formula & case & theory & remark & result \\
\hline
the reaction Ru(acac)3* + H* → Ru(acac)2* + Hacac* on Ru(10-15) & Hacac: acetylacetone (enol), acac: acetylacetonate & harmonic transition-state theory on optB88-vdW//rev-vdW-DF2 & the same calculation in rev-vdW-DF2 missed its lab check on barriers; a lower path, on which other bonds change too, may exist; the barrier may be far too high, as the path may not begin at the reactant's lowest pose; only an estimate, as no saddle converged & log10 of the forward rate constant in s⁻¹ at 200 °C, per site at unit coverages -8.1; log10 of the forward rate constant in s⁻¹ at 300 °C, per site at unit coverages -4.4; log10 of the forward rate constant in s⁻¹ at 400 °C, per site at unit coverages -1.8; log10(k_rev/s⁻¹) at 300 °C, per site at unit coverages -11.4 \\
surface reaction CH2CHCHCH2O_ads → CH2CHCHCHO_ads + H_ads on single-crystal Rh(211) & - & harmonic transition-state theory on rev-vdW-DF2 & this method missed its lab check on barriers & log₁₀ of the forward rate constant kf (s⁻¹) at 200 °C 9.7; log₁₀ of the forward rate constant kf (s⁻¹) at 300 °C 10.3; log₁₀ of the forward rate constant kf (s⁻¹) at 400 °C 10.7; log10(k_rev/s⁻¹) at 300 °C, per site at unit coverages 1.8 \\